DFT results

Task: estimate the rVV10 result for Hf₄Te₅S₃ [Cm].
Answer: energy of formation -1.1 eV per atom